Compound & Case & Theory & Remark & Result \\
\hline
amorphous 4:2:3 indium-gallium-zinc oxide & O atom (bonded to 3 In and 1 Zn at 1.97 to 2.20 Å), defect-free, melt-quenched sample 1 & r2SCAN meta-GGA & such values missed their lab check; a learned potential made the glass & quadrupole coupling C_Q of ¹⁷O -1.68 MHz; field-gradient asymmetry η 0.42 \\
amorphous 3:1:2 indium-gallium-zinc oxide & O atom (bonded to 1 Ga and 3 Zn; 2.96 Å from the defect) at an O vacancy (charge +2; the missing O was bonded to 1 In, 1 Ga and 2 Zn; nearest metals Zn at 2.6 Å, Zn at 2.9 Å, Ga at 3.1 Å, In at 3.1 Å and In at 3.4 Å) & LAK on r2SCAN geometries & such values missed their lab check; a learned potential made the glass; includes a lasting rearrangement of the glass & quadrupole coupling C_Q of ¹⁷O 3.13 MHz \\
a-In-Zn-O (cation ratio In:Zn = 1:2) & O atom (bonded to 2 In and 2 Zn; 3.51 Å from the defect) at an O vacancy holding one H (charge +1; as H on metal; the missing O was bonded to 2 In and 2 Zn; nearest metals Zn at 2.0 Å, Zn at 2.1 Å, In at 2.1 Å, In at 2.4 Å and Zn at 3.4 Å) & LAK on r2SCAN geometries & such values missed their lab check; a learned potential made the glass & quadrupole coupling C_Q of ¹⁷O 1.91 MHz \\
amorphous InGaZnO4 of low density (5.24 g/cm³) & O atom (bonded to 1 In, 1 Ga and 1 Zn; to 1 In, 1 Ga and 2 Zn without the defect; 2.56 Å from the defect) at an O vacancy holding two H (charge +2; as one H on metal and a hydroxyl; the missing O was bonded to 2 Ga and 2 Zn; nearest metals Ga at 1.8 Å, Ga at 1.9 Å, Zn at 2.6 Å, Zn at 3.4 Å and Zn at 3.6 Å) & LAK on r2SCAN geometries & such values missed their lab check; a learned potential made the glass; includes a lasting rearrangement of the glass & quadrupole coupling C_Q of ¹⁷O 3.16 MHz \\
amorphous 2:1:1 indium-gallium-zinc oxide & O atom (bonded to 2 In, 1 Ga and 1 Zn at 1.90 to 2.41 Å), defect-free, melt-quenched sample 2 & r2SCAN with semicore states & such values missed their lab check; a learned potential made the glass & quadrupole coupling C_Q of ¹⁷O 3.07 MHz \\
amorphous 5:1:6 indium-gallium-zinc oxide & O atom (bonded to 2 In and 1 Ga at 1.81 to 2.23 Å), defect-free, melt-quenched sample 2 & r2SCAN meta-GGA & such values missed their lab check; a learned potential made the glass & quadrupole coupling C_Q of ¹⁷O 4.53 MHz; field-gradient asymmetry η 0.79 \\
a-In-Zn-O (cation ratio In:Zn = 2:1) & O atom (bonded to 2 In and 1 Zn; 3.12 Å from the defect) at an O vacancy (charge +2; the missing O was bonded to 3 In; nearest metals In at 2.2 Å, In at 2.2 Å, In at 2.8 Å, In at 3.3 Å and In at 3.6 Å) & LAK on r2SCAN geometries & such values missed their lab check; a learned potential made the glass; includes a lasting rearrangement of the glass & quadrupole coupling C_Q of ¹⁷O 4.57 MHz \\
amorphous-phase In₂O₃ & O atom (bonded to 4 In at 2.11 to 2.22 Å), defect-free, melt-quenched sample 1 & r2SCAN meta-GGA & such values missed their lab check; a learned potential made the glass & quadrupole coupling C_Q of ¹⁷O 1.99 MHz; field-gradient asymmetry η 0.45 \\
amorphous 1:1:4 indium-gallium-zinc oxide & O atom (bonded to 3 In and 1 Zn; 2.88 Å from the defect) at interstitial H (charge -1; as H on metal; nearest metals In at 1.8 Å, In at 2.0 Å, Zn at 3.0 Å, Zn at 3.0 Å and Zn at 3.2 Å) & LAK on r2SCAN geometries & such values missed their lab check; a learned potential made the glass; usually not the lowest form at this charge; includes a lasting rearrangement of the glass & quadrupole coupling C_Q of ¹⁷O 2.20 MHz \\
amorphous 1:2:1 indium-gallium-zinc oxide & O atom (bonded to 4 Zn; to 3 Zn without the defect; 2.99 Å from the defect) at an O vacancy holding one H (charge -1; as H on metal; the missing O was bonded to 1 In, 2 Ga and 1 Zn; nearest metals Zn at 1.8 Å, In at 2.2 Å, Ga at 2.4 Å, Ga at 3.1 Å and Zn at 3.4 Å) & r2SCAN meta-GGA & such values missed their lab check; a learned potential made the glass; it may ionize in a larger cell; metals trap two of the electrons, and in HSE06 such forms are almost never as stable as charge +1; the sign means little, as η is near 1 & quadrupole coupling C_Q of ¹⁷O 1.85 MHz; field-gradient asymmetry η 0.92 \\
amorphous 3:2:1 indium-gallium-zinc oxide & O atom (bonded to 2 In, 1 Ga and 1 Zn at 2.05 to 2.26 Å), defect-free, melt-quenched sample 1 & HSE06 on r2SCAN geometries & such values missed their lab check; a learned potential made the glass & quadrupole coupling C_Q of ¹⁷O -2.75 MHz \\
amorphous 1:1:2 indium-gallium-zinc oxide & O atom (bonded to 1 In and 3 Zn; 2.71 Å from the defect) at interstitial H (charge -1; as a hydroxyl; nearest metals Zn at 2.5 Å, Zn at 2.5 Å, Zn at 2.6 Å, Ga at 2.7 Å and In at 2.8 Å) & LAK on r2SCAN geometries & such values missed their lab check; a learned potential made the glass; metals trap two of the electrons, and in HSE06 such forms are almost never as stable as charge +1; includes a lasting rearrangement of the glass & quadrupole coupling C_Q of ¹⁷O 4.00 MHz \\
amorphous In-Ga-Zn oxide (In:Ga:Zn = 4:1:1) & O atom (neighbours Ga at 1.86 Å (which has 4 O), Ga at 1.90 Å (4 O), In at 2.19 Å (5 O); 2.61 Å from the defect) at interstitial H (charge -1; as H on metal; nearest metals Zn at 1.7 Å, Ga at 1.7 Å, Zn at 2.3 Å, Zn at 2.7 Å and Ga at 3.1 Å) & LAK on r2SCAN geometries & such values missed their lab check; a learned potential made the glass; usually not the lowest form at this charge & quadrupole coupling C_Q of ¹⁷O 5.47 MHz; field-gradient asymmetry η 0.17 \\
amorphous 1:3:2 indium-gallium-zinc oxide & O atom (bonded to 3 Ga and 1 Zn; to 2 Ga and 1 Zn without the defect; 2.76 Å from the defect) at interstitial H (charge -1; as H on metal; nearest metals Zn at 1.7 Å, Zn at 1.7 Å, Zn at 2.4 Å, Zn at 3.1 Å and In at 3.1 Å) & r2SCAN meta-GGA & such values missed their lab check; a learned potential made the glass; usually not the lowest form at this charge & quadrupole coupling C_Q of ¹⁷O 2.96 MHz; field-gradient asymmetry η 0.65 \\
a-In-Ga-O (cation ratio In:Ga = 3:1) & O atom (neighbours In at 2.07 Å (which has 4 O), In at 2.15 Å (6 O), In at 2.20 Å (6 O); 2.83 Å from the defect) at an O vacancy (charge 0; the missing O was bonded to 2 In and 1 Ga; nearest metals Ga at 1.6 Å, In at 2.0 Å, In at 2.2 Å, Ga at 3.0 Å and In at 3.5 Å) & HSE06 on r2SCAN geometries & such values missed their lab check; a learned potential made the glass & quadrupole coupling C_Q of ¹⁷O 2.81 MHz; field-gradient asymmetry η 0.53 \\
amorphous-phase Ga₂O₃ & O atom (bonded to 3 Ga; 2.67 Å from the defect) at an O vacancy holding one H (charge +1; as H on metal; the missing O was bonded to 3 Ga; nearest metals Ga at 1.7 Å, Ga at 1.9 Å, Ga at 2.5 Å, Ga at 3.1 Å and Ga at 3.5 Å) & LAK on r2SCAN geometries & such values missed their lab check; a learned potential made the glass & quadrupole coupling C_Q of ¹⁷O 4.69 MHz \\
amorphous 2:1:2 indium-gallium-zinc oxide & O atom (bonded to 1 In and 3 Zn; 3.00 Å from the defect) at interstitial H (charge -1; as H on metal; nearest metals In at 1.8 Å, Zn at 1.8 Å, In at 3.0 Å, Zn at 3.1 Å and Zn at 3.2 Å) & r2SCAN meta-GGA & such values missed their lab check; a learned potential made the glass; usually not the lowest form at this charge & quadrupole coupling C_Q of ¹⁷O -2.60 MHz; field-gradient asymmetry η 0.73 \\
amorphous In-Ga oxide (In:Ga = 1:5) & O atom (bonded to 3 Ga at 1.88 to 1.91 Å), defect-free, quenched sample 2 & r2SCAN with semicore states & such values missed their lab check; a learned potential made the glass & quadrupole coupling C_Q of ¹⁷O 6.47 MHz \\
amorphous 10:1:1 indium-gallium-zinc oxide & O atom (bonded to 4 In; 3.40 Å from the defect) at an O vacancy (charge 0; the missing O was bonded to 2 In and 1 Ga; nearest metals Ga at 1.8 Å, In at 2.1 Å, In at 2.6 Å, In at 3.1 Å and In at 3.2 Å) & LAK on r2SCAN geometries & such values missed their lab check; a learned potential made the glass; it may ionize in a larger cell & quadrupole coupling C_Q of ¹⁷O 2.95 MHz \\
amorphous 2:3:1 indium-gallium-zinc oxide & O atom (bonded to 1 In and 2 Ga; 2.66 Å from the defect) at an O vacancy holding two H (charge 0; as two H on metals; the missing O was bonded to 2 In, 1 Ga and 1 Zn; nearest metals In at 1.8 Å, Ga at 2.1 Å, Zn at 2.4 Å, In at 2.4 Å and In at 3.4 Å) & r2SCAN meta-GGA & such values missed their lab check; a learned potential made the glass & quadrupole coupling C_Q of ¹⁷O 5.69 MHz; field-gradient asymmetry η 0.33 \\
amorphous 1:3:6 indium-gallium-zinc oxide & O atom (neighbours Ga at 1.86 Å (which has 4 O), Zn at 1.96 Å (4 O), In at 2.15 Å (6 O); 2.49 Å from the defect) at an O vacancy (charge +2; the missing O was bonded to 1 Ga and 3 Zn; nearest metals Zn at 2.1 Å, Ga at 2.3 Å, Zn at 2.5 Å, Zn at 2.6 Å and Zn at 3.1 Å) & LAK on r2SCAN geometries & such values missed their lab check; a learned potential made the glass; includes a lasting rearrangement of the glass; the sign means little, as η is near 1 & quadrupole coupling C_Q of ¹⁷O 4.00 MHz; field-gradient asymmetry η 0.99 \\
amorphous 5:1:3 indium-gallium-zinc oxide & O atom (bonded to 4 In at 2.14 to 2.20 Å), defect-free, melt-quenched sample 3 & r2SCAN with semicore states & such values missed their lab check; a learned potential made the glass & quadrupole coupling C_Q of ¹⁷O 1.06 MHz \\
a-In-Zn-O (cation ratio In:Zn = 1:5) & O atom (bonded to 1 In and 3 Zn at 1.96 to 2.23 Å) (the lower in coupling of 2 such), defect-free, melt-quenched sample 2 & LAK on r2SCAN geometries & such values missed their lab check; a learned potential made the glass & quadrupole coupling C_Q of ¹⁷O -2.93 MHz \\
amorphous Ga-Zn oxide (Ga:Zn = 1:1) & O atom (bonded to 1 Ga and 2 Zn; 2.37 Å from the defect) at an O vacancy holding one H (charge +1; as H on metal; the missing O was bonded to 2 Ga and 2 Zn; nearest metals Zn at 1.8 Å, Zn at 2.0 Å, Ga at 2.5 Å, Zn at 3.0 Å and Ga at 3.0 Å) & LAK on r2SCAN geometries & such values missed their lab check; a learned potential made the glass & quadrupole coupling C_Q of ¹⁷O 5.36 MHz \\
a-Ga-Zn-O (cation ratio Ga:Zn = 5:1) & O atom (bonded to 3 Ga; 3.93 Å from the defect) at interstitial H (charge -1; as a hydroxyl; nearest metals Ga at 2.3 Å, Zn at 2.8 Å, Ga at 3.0 Å, Ga at 3.1 Å and Ga at 3.1 Å) & r2SCAN meta-GGA & such values missed their lab check; a learned potential made the glass; metals trap two of the electrons, and in HSE06 such forms are almost never as stable as charge +1 & quadrupole coupling C_Q of ¹⁷O 5.44 MHz; field-gradient asymmetry η 0.67 \\